Calculated properties

## Sn4CdTe5 (I4/mmm), neutral Cd-on-Te antisite defect (Cd_Te) (next to 4 Cd and 2 Sn), 50-atom supercell, referenced to the pure elements
r²SCAN results
E_form: 1.93 eV